Within ωB97M-V/SMD//B3LYP-D4 with 12 explicit outer waters, [Co(H3SiO4)2(H2O)4]+ in aqueous media (octahedral, singlet, ligand bound by 2 O, protonated at O ×6; ligand, in any protonation state: silicate) is found to have a summed IAO partial charge of the outer waters of 0.61 e. Within ωB97M-V/SMD//B3LYP-D4 with 12 explicit outer waters, aqueous [Cu(NH3)2(H2O)4]³⁺ (octahedral, triplet) is found to have a summed IAO partial charge of the outer waters of 0.82 e. Within ωB97M-V/SMD//B3LYP-D4 with 12 explicit outer waters, [Cd(C5H7O2)(OH)(H2O)3] in aqueous solution (octahedral, singlet, ligand bound by 2 carbonyl O; ligand, in any protonation state: acetylacetonate) is found to have a summed IAO partial charge of the outer waters of -0.11 e. Within ωB97M-V/SMD//B3LYP-D4 with 12 explicit outer waters, the aqueous [Cr(C10H12N2O8)]⁻ ion (octahedral, quartet, ligand bound by 2 amine N and 4 carboxyl O; ligand, in any protonation state: ethylenediaminetetraacetate) is found to have a summed IAO partial charge of the outer waters of -0.46 e. Within ωB97M-V/SMD//B3LYP-D4 with 12 explicit outer waters, [CrBr(H2O)5]2+ in water (octahedral, quartet) is found to have a summed IAO partial charge of the outer waters of 0.81 e. aqueous [Ti(C6H4O2)2(OH)(H2O)]⁻ (octahedral, singlet, ligand bound by 4 phenolic O; ligand, in any protonation state: catecholate) was studied in ωB97M-V/SMD//B3LYP-D4 with 12 explicit outer waters, where its summed IAO partial charge of the outer waters equals -0.17 e.